Within MACE-MPA-0 (machine-learned potential), K5ClI4 (Immm) is found to have an enthalpy of formation of -1.70 eV atom⁻¹.
monoclinic TlAlPAs (Cc) was studied in LDA, where its enthalpy of formation equals -0.19 eV atom⁻¹.
Within r²SCAN+D3(BJ), trigonal TiPt2S3Se3 (P3m1) is found to have an enthalpy of formation of -0.78 eV atom⁻¹.
Zr3Pt6Fe2Co (C2/m) was studied in r²SCAN, where its enthalpy of formation equals -0.78 eV atom⁻¹.
Within SevenNet-0 (machine-learned potential), hexagonal intermetallic HfPtAl (P63/mmc) is found to have an enthalpy of formation of -0.97 eV atom⁻¹.
rhombohedral NaPbSeCl (R3m) was studied in PBEsol, where its enthalpy of formation equals -1.09 eV atom⁻¹.
rhombohedral niobium tungsten oxide NbW3O8 (R3m) was studied in r²SCAN+D3(BJ), where its enthalpy of formation equals -2.16 eV atom⁻¹.
Within MACE-MPA-0 (machine-learned potential), monoclinic MgRuSi2O6 (C2/m) is found to have an enthalpy of formation of -2.06 eV atom⁻¹.
orthorhombic intermetallic Pt2AgZn (Pmm2) was studied in HSE06 (remark: doubtful: it includes the strain energy of another functional's geometry), where its enthalpy of formation equals -0.27 eV atom⁻¹.
Within PBEsol, hexagonal cesium yttrium telluride CsYTe2 (P63/mmc) is found to have an enthalpy of formation of -1.40 eV atom⁻¹.
cubic intermetallic CrFe4Ni (F-43m) was studied in PET-OMat-S (machine-learned potential), where its enthalpy of formation equals 0.12 eV atom⁻¹.
cubic ordered CsSr0.5Ca0.5I3 (Fm-3m) was studied in LDA (remark: doubtful: it includes the strain energy of another functional's geometry), where its enthalpy of formation equals -1.91 eV atom⁻¹.
Within LDA, orthorhombic ordered Sr0.5Ca0.5AuP (Imm2) is found to have an enthalpy of formation of -0.97 eV atom⁻¹.
rhombohedral ordered MgS0.2Te0.8 (R3m) was studied in PET-OMat-S (machine-learned potential), where its enthalpy of formation equals -0.95 eV atom⁻¹.
Within RPA@r²SCAN, rhombohedral iron boride FeB2 (R-3m) is found to have an enthalpy of formation of -0.04 eV atom⁻¹.
Within PBEsol, Cd3Sc3Sb3SeS2 (Cm) is found to have an enthalpy of formation of -0.55 eV atom⁻¹.